Simulation summary

- methyl-functionalized amorphous SiO2 (model of SiOCH) with 2.8 Si-CH3/nm² and 1.4 OH/nm², inhibitor layer of butyl(dimethylamino)dimethylsilane (bound by SiMe2(nBu)(NMe2) + H* → SiC6H15* + C2H7N), slab cell with a surface area of 1.45 nm²: HSE06-D3(BJ)//r2SCAN+rVV10 (remark: r2SCAN+rVV10 missed its lab check on layers' densities and losses; another form might fill its gaps; one patch of a glass that a learned potential made; the slab may have a lower form) saturation packing density, limited by available sites or by a loss of over 0.5 eV in energy gain relative to the first molecule 0.7 molecules per nm²
- non-crystalline Al2O3 with 7.2 surface OH groups per square nanometer, inhibitor layer of (dimethylamino)trimethylsilane (bound by SiMe3(NMe2) + H* → SiC3H9* + C2H7N), slab cell with a surface area of 1.11 nm²: ωB97M-V//r2SCAN+rVV10 (remark: r2SCAN+rVV10 missed its lab check on layers' densities and losses; one patch of a glass that a learned potential made; the slab has a lower form) saturation packing density, limited by available sites or by a loss of over 0.5 eV in energy gain relative to the first molecule 2.7 molecules per nm²